DFT results

- Nb3VO8 (Pm): r²SCAN mean V–neighbor distance (6 nearest neighbors) 2.048 Å, mean Nb–neighbor distance (6 nearest neighbors) 2.037 Å
- VO2 (C2/m): r²SCAN mean V–neighbor distance (6 nearest neighbors) 1.924 Å
- V3S4 (C2/m): r²SCAN mean V–neighbor distance (6 nearest neighbors) 2.421 Å
- TaV2SnS8 (P2/m): r2SCAN+D3(BJ) mean V–neighbor distance (6 nearest neighbors) 2.417 Å
- V5S8 (C2/m): r²SCAN mean V–neighbor distance (6 nearest neighbors) 2.420 Å
- HfVSe3Te (Pm): r2SCAN+D3(BJ) mean V–neighbor distance (6 nearest neighbors) 2.600 Å